rammelsbergite (NiAs2)
functional: DFT (PBEsol)
near-Fermi-level density of states (DOS, window half-width ≈ 0.2 eV): 0.411 states/eV per atom

LiZn [Fd-3m]
functional: rSCAN
near-Fermi-level density of states (DOS, window half-width ≈ 0.2 eV): 0.277 states/eV per atom
average Fermi velocity: 10.96 10⁵ m/s

LiCoAs [P4/nmm], (100)-oriented surface, 3.8 Å film
functional: DFT (PBE)
near-Fermi-level density of states (DOS, window half-width ≈ 0.2 eV): 0.766 states/eV per atom
spin polarization ratio near the Fermi energy: -56.28 %
maximum site-projected spin moment: 0.759 μ_B

MgAg3, film, in (111) orientation,, about 7 Å thick, with Pb for the outermost Mg
functional: DFT-LDA
remark: doubtful
near-Fermi-level density of states (DOS, window half-width ≈ 0.2 eV): 0.345 states/eV per atom